Q: What does r2SCAN give for YIr$_{3}$B$_{4}$ (P6$_{3}$/m, #176)?
A: The electrons per atom (filled shells, Y 4d) is 2.2, the band centre from the Fermi level (filled shells, Y 4d) is -4.49 eV, the electrons per atom (filled shells, Ir 5d) is 7.8, the band centre from the Fermi level (filled shells, Ir 5d) is -4.04 eV, the electrons per atom (filled shells, B 2p) is 2.4 and the band centre from the Fermi level (filled shells, B 2p) is -5.11 eV.

Task: estimate the r2SCAN result for CaZn$_{11}$Si (C2/m, #12).
Answer: electrons per atom (filled shells, Zn 3d) 10, band centre from the Fermi level (filled shells, Zn 3d) -7.94 eV, electrons per atom (filled shells, Si 3p) 4.0 and band centre from the Fermi level (filled shells, Si 3p) -4.33 eV

Task: estimate the r2SCAN result for Y3Mn2Ge7 (Cmmm).
Answer: electrons per atom (filled shells, Y 4d) 2.1, band centre from the Fermi level (filled shells, Y 4d) -2.88 eV, electrons per atom (filled shells, Mn 3d) 5.9, band centre from the Fermi level (filled shells, Mn 3d) -2.41 eV, electrons per atom (filled shells, Ge 4s) 1.4 and band centre from the Fermi level (filled shells, Ge 4s) -8.71 eV

Task: estimate the r2SCAN+rVV10 result for Tl$_{3}$LaCe$_{2}$Se$_{6}$ (C2/m, #12).
Answer: electrons per atom (filled shells, Tl 6s) 1.9, band centre from the valence band top (filled shells, Tl 6s) -5.11 eV, electrons per atom (filled shells, Tl 6p) 0.9, electrons per atom (filled shells, La 5d) 1.7, electrons per atom (filled shells, La 4f) 0.2 and band centre from the valence band top (filled shells, La 4f) -2.11 eV

Task: estimate the r2SCAN result for Sc2Mg3Zr (P4/mmm).
Answer: electrons per atom (filled shells, Sc 3d) 2.0, band centre from the Fermi level (filled shells, Sc 3d) -0.91 eV, electrons per atom (filled shells, Zr 4d) 3.6 and band centre from the Fermi level (filled shells, Zr 4d) -1.11 eV

Q: What does r2SCAN+rVV10 give for triclinic AlCl3O2S (P-1, No. 2)?
A: The electrons per atom (filled shells, O 2p) is 4.9 and the band centre from the valence band top (filled shells, O 2p) is -4.13 eV.

Q: What does r2SCAN+rVV10 give for Tl3PbBr5 (P41)?
A: The electrons per atom (filled shells, Tl 6s) is 1.9, the band centre from the valence band top (filled shells, Tl 6s) is -3.47 eV, the electrons per atom (filled shells, Tl 6p) is 0.9, the electrons per atom (filled shells, Pb 6s) is 2.0, the band centre from the valence band top (filled shells, Pb 6s) is -6.84 eV and the electrons per atom (filled shells, Pb 6p) is 1.4.

Q: What does r2SCAN give for KInF$_{3}$ (C2/m, #12)?
A: The electrons per atom (filled shells, F 2p) is 5.6 and the band centre from the valence band top (filled shells, F 2p) is -3.63 eV.

Q: What does r2SCAN give for Ni$_{2}$Bi$_{3}$Te (C2/m, #12)?
A: The electrons per atom (filled shells, Ni 3d) is 8.9, the band centre from the Fermi level (filled shells, Ni 3d) is -1.99 eV, the electrons per atom (filled shells, Bi 6s) is 1.9, the band centre from the Fermi level (filled shells, Bi 6s) is -10.97 eV, the electrons per atom (filled shells, Bi 6p) is 3.1 and the band centre from the Fermi level (filled shells, Bi 6p) is -3.07 eV.

Q: What does r2SCAN give for Ti$_{2}$Pt$_{9}$Sb (P4/mmm, #123)?
A: The electrons per atom (filled shells, Ti 3d) is 2.7, the band centre from the Fermi level (filled shells, Ti 3d) is -3.48 eV, the electrons per atom (filled shells, Pt 5d) is 9.0, the band centre from the Fermi level (filled shells, Pt 5d) is -3.96 eV, the electrons per atom (filled shells, Sb 5s) is 1.7 and the band centre from the Fermi level (filled shells, Sb 5s) is -10.63 eV.

Q: What does r2SCAN give for K2NaAsO4 (P21/m)?
A: The electrons per atom (filled shells, O 2p) is 5.1 and the band centre from the valence band top (filled shells, O 2p) is -1.47 eV.

Q: What does r2SCAN+rVV10 give for Ba$_{4}$TeSe$_{2}$S (Imma, #74)?
A: The electrons per atom (filled shells, Ba 5p) is 6.0, the band centre from the valence band top (filled shells, Ba 5p) is -12.14 eV, the electrons per atom (filled shells, Te 5s) is 1.8, the band centre from the valence band top (filled shells, Te 5s) is -9.08 eV, the electrons per atom (filled shells, Te 5p) is 5.4 and the band centre from the valence band top (filled shells, Te 5p) is -0.81 eV.

Q: What does r2SCAN+U give for CsScVF6 (Imma)?
A: The electrons per atom (filled shells, Cs 5p) is 6.0, the band centre from the valence band top (filled shells, Cs 5p) is -10.08 eV, the electrons per atom (filled shells, Sc 3d) is 1.0, the band centre from the valence band top (filled shells, Sc 3d) is -7.83 eV, the electrons per atom (filled shells, V 3d) is 3.4 and the band centre from the valence band top (filled shells, V 3d) is -1.06 eV.

Task: estimate the r2SCAN result for AuZnGa (F$\bar{4}$3m, #216).
Answer: electrons per atom (filled shells, Au 5d) 9.6, band centre from the Fermi level (filled shells, Au 5d) -5.47 eV, electrons per atom (filled shells, Zn 3d) 10, band centre from the Fermi level (filled shells, Zn 3d) -7.50 eV, electrons per atom (filled shells, Ga 4s) 1.5 and band centre from the Fermi level (filled shells, Ga 4s) -6.24 eV

Q: What does r2SCAN give for HfNbB$_{3}$ (Cmcm, #63)?
A: The electrons per atom (filled shells, Hf 5d) is 3.0, the band centre from the Fermi level (filled shells, Hf 5d) is -4.21 eV, the electrons per atom (filled shells, Nb 4d) is 4.1, the band centre from the Fermi level (filled shells, Nb 4d) is -3.07 eV, the electrons per atom (filled shells, B 2p) is 2.5 and the band centre from the Fermi level (filled shells, B 2p) is -4.89 eV.

Task: estimate the r2SCAN+U result for RbInTiF$_{6}$ (Cm, #8).
Answer: electrons per atom (filled shells, Rb 4p) 6.0, band centre from the valence band top (filled shells, Rb 4p) -9.04 eV, electrons per atom (filled shells, In 5s) 1.8, band centre from the valence band top (filled shells, In 5s) -0.73 eV, electrons per atom (filled shells, In 5p) 0.4 and band centre from the valence band top (filled shells, In 5p) -3.91 eV

Q: What does r2SCAN give for TiTaSbO$_{6}$ (P$\bar{1}$, #2)?
A: The electrons per atom (filled shells, Ti 3d) is 1.9, the band centre from the valence band top (filled shells, Ti 3d) is -3.60 eV, the electrons per atom (filled shells, Ta 5d) is 2.3, the band centre from the valence band top (filled shells, Ta 5d) is -4.22 eV, the electrons per atom (filled shells, Sb 5s) is 1.6 and the band centre from the valence band top (filled shells, Sb 5s) is -5.81 eV.

Task: estimate the r2SCAN+rVV10 result for As$_{2}$SeS$_{2}$ (P2$_{1}$/c, #14).
Answer: electrons per atom (filled shells, As 4s) 1.8, band centre from the valence band top (filled shells, As 4s) -10.37 eV, electrons per atom (filled shells, As 4p) 2.8, electrons per atom (filled shells, Se 4p) 4.3, band centre from the valence band top (filled shells, Se 4p) -2.67 eV and electrons per atom (filled shells, S 3p) 4.4

Task: estimate the r2SCAN result for Rb$_{2}$Li$_{14}$Pb$_{3}$O$_{14}$ (Immm, #71).
Answer: electrons per atom (filled shells, O 2p) 5.2 and band centre from the valence band top (filled shells, O 2p) -1.23 eV

Task: estimate the r2SCAN result for TbCu4Ag (F-43m).
Answer: electrons per atom (filled shells, Tb 5d) 2.6, band centre from the Fermi level (filled shells, Tb 5d) -2.70 eV, electrons per atom (filled shells, Cu 3d) 9.7, band centre from the Fermi level (filled shells, Cu 3d) -3.10 eV, electrons per atom (filled shells, Ag 4d) 9.8 and band centre from the Fermi level (filled shells, Ag 4d) -5.11 eV

Q: What does r2SCAN+rVV10 give for Ba3Pd2Sb4 (C2/m)?
A: The electrons per atom (filled shells, Ba 5p) is 6.0, the band centre from the Fermi level (filled shells, Ba 5p) is -13.80 eV, the electrons per atom (filled shells, Pd 4d) is 9.4, the band centre from the Fermi level (filled shells, Pd 4d) is -3.10 eV, the electrons per atom (filled shells, Sb 5s) is 1.7 and the band centre from the Fermi level (filled shells, Sb 5s) is -9.34 eV.

Task: estimate the r2SCAN result for Ac$_{2}$IrHg (R$\bar{3}$m, #166).
Answer: electrons per atom (filled shells, Hg 5d) 9.9 and band centre from the Fermi level (filled shells, Hg 5d) -7.77 eV

Task: estimate the r2SCAN result for Sc11Ga4Al9 (Cmmm).
Answer: electrons per atom (filled shells, Al 3p) 2.3 and band centre from the Fermi level (filled shells, Al 3p) -2.82 eV

Task: estimate the r2SCAN+rVV10 result for SrMgTe$_{2}$ (R$\bar{3}$m, #166).
Answer: electrons per atom (filled shells, Te 5s) 1.9, band centre from the valence band top (filled shells, Te 5s) -10.21 eV, electrons per atom (filled shells, Te 5p) 5.4 and band centre from the valence band top (filled shells, Te 5p) -1.77 eV

Q: What does r2SCAN give for Zr$_{2}$RuIn (P2/m, #10)?
A: The electrons per atom (filled shells, In 5p) is 2.4 and the band centre from the Fermi level (filled shells, In 5p) is -2.71 eV.

Task: estimate the r2SCAN+rVV10 result for Fr$_{2}$YInBr$_{6}$ (Fm$\bar{3}$m, #225).
Answer: electrons per atom (filled shells, Y 4d) 1.7, electrons per atom (filled shells, In 5s) 1.9, band centre from the valence band top (filled shells, In 5s) -2.35 eV, electrons per atom (filled shells, In 5p) 0.9, electrons per atom (filled shells, Br 4p) 5.5 and band centre from the valence band top (filled shells, Br 4p) -2.71 eV

Task: estimate the r2SCAN result for La$_{2}$AlGe$_{6}$ (C2/m, #12).
Answer: electrons per atom (filled shells, Ge 4s) 1.3, band centre from the Fermi level (filled shells, Ge 4s) -8.78 eV, electrons per atom (filled shells, Ge 4p) 2.7 and band centre from the Fermi level (filled shells, Ge 4p) -3.31 eV

Task: estimate the r2SCAN result for Sc4Mg3In (R-3m).
Answer: electrons per atom (filled shells, Sc 3d) 2.0, band centre from the Fermi level (filled shells, Sc 3d) -1.05 eV, electrons per atom (filled shells, In 5s) 1.3, band centre from the Fermi level (filled shells, In 5s) -5.88 eV, electrons per atom (filled shells, In 5p) 3.2 and band centre from the Fermi level (filled shells, In 5p) -2.11 eV

Q: What does r2SCAN+rVV10 give for CsMg$_{3}$ZnAs$_{3}$ (Pmm2, #25)?
A: The electrons per atom (filled shells, As 4p) is 4.9 and the band centre from the valence band top (filled shells, As 4p) is -1.81 eV.

Q: What does r2SCAN give for Sc$_{5}$NiIn$_{2}$ (Pbam, #55)?
A: The electrons per atom (filled shells, In 5p) is 2.8 and the band centre from the Fermi level (filled shells, In 5p) is -2.01 eV.

Task: estimate the r2SCAN result for CaY2Ag2 (P4/mbm).
Answer: electrons per atom (filled shells, Y 4d) 2.2, band centre from the Fermi level (filled shells, Y 4d) -1.49 eV, electrons per atom (filled shells, Ag 4d) 9.7 and band centre from the Fermi level (filled shells, Ag 4d) -5.26 eV

Q: What does r2SCAN give for Ba$_{2}$Mg$_{4}$AgIn$_{3}$ (P$\bar{4}$m2, #115)?
A: The electrons per atom (filled shells, In 5p) is 3.5 and the band centre from the Fermi level (filled shells, In 5p) is -1.40 eV.